{"formula": "Ca3CoGa3Ge2", "sg": "P-62m", "xc": "r2SCAN", "electronic density of states at the Fermi level N(E_F) [per eV per atom]": 0.33}